Computed values

Compound	Space group	System	Theory	Remark	Formation energy [eV/atom]
Sn5CdO6	Pm	sheet, 1-layer	PBE+D3(BJ)	-	-1.13
SbNbS4	P2/m	-	DFT (LDA)	doubtful: it includes the strain energy of another functional's geometry	-0.73
Cu2Co	P-3m1	-	DFT-PBEsol	doubtful: it includes the strain energy of another functional's geometry	0.11
CdK4P2	R-3m	-	DFT (r2SCAN)	-	-0.47
Cd3Nb	Pm-3m	-	RPBE	doubtful: it includes the strain energy of another functional's geometry	0.21
CuPt-type In0.5Ga0.5P	-	-	DFT (r2SCAN)	doubtful: it includes the strain energy of another functional's geometry	-0.41
Si5GeC6	P31m	-	revPBE	doubtful: it includes the strain energy of another functional's geometry	0.16
Sn3Cd2ZnO6	Cm	-	DFT (LDA)	doubtful: it includes the strain energy of another functional's geometry	-1.45
Heusler SnAg2Li	-	-	PET-OMat-S (machine-learned potential)	-	-0.24
NiCoB	Ima2	-	DFT-PBEsol	-	-0.30
PtSnS2Se2	C2/m	sheet, 1-layer	PBE+D3(BJ)	-	-0.35
Bi4Sb2TeS8	-	sheet	PET-OMAD-S (machine-learned potential)	-	-0.29
Sb4Se3Te3	P-1	-	PET-OMAD-S (machine-learned potential)	-	-0.18
NbYO4	P2/c	-	PW91	doubtful: it includes the strain energy of another functional's geometry	-3.26
CsCl-type AgLi	-	-	PET-OMat-S (machine-learned potential)	-	-0.23
Nb2CN	P3m1	-	vdW-DF-C09	doubtful: it includes the strain energy of another functional's geometry	-0.53